First-principles data

| Formula | Symmetry | Case | Functional | Result |
|---|---|---|---|---|
| RuRhZnSn | F$\bar{4}$3m | - | r2SCAN+rVV10 | computed electronic band gap 0.00 eV |
| CsLaPbF6 | P3 | neutral La interstitial, 27-atom cell | HSE06 hybrid DFT | computed width of the largest electronic gap close to E$_F$ 3.291 eV |
| In$_2$TeS | Pmn2$_1$ | (110) surface plane, slab thickness = 9.4 Å | GGA-PBEsol | mean nearest-neighbour (NN) spacing 2.607 Å; slab thickness between the outermost nuclei 6.305 Å; shortest interatomic distance d$_{min}$ 2.529 Å |
| Sn$_2$As$_2$Te$_5$ | P$\bar{3}$m1 | - | r2SCAN+rVV10 | lattice parameter along the a axis 4.226 Å; unit-cell edge length c 17.28 Å |
| BaThP$_2$O$_8$ | C2/c | neutral antisite Th on the Ba sublattice, supercell of 48 atoms | r2SCAN meta-GGA | M$_{tot}$ per cell 2 μB; maximum local spin moment 0.896 μB |
| CoCu$_4$ | R$\bar{3}$m | (10$\bar{1}$1) surface plane, slab thickness = 8.6 Å | PET-OMat-S (machine-learned potential) | surface energy γ 1.77 J m⁻² |
| Sr$_2$CN$_2$F$_2$ | P$\bar{3}$m1 | (11$\bar{2}$0) surface plane, slab thickness = 8.0 Å | r2SCAN meta-GGA | electron affinity (EA) 0.86 eV |
| HfTe | P$\bar{6}$m2 | (11$\bar{2}$0) surface plane, slab thickness = 5.5 Å | DFT-LDA | WF 3.93 eV |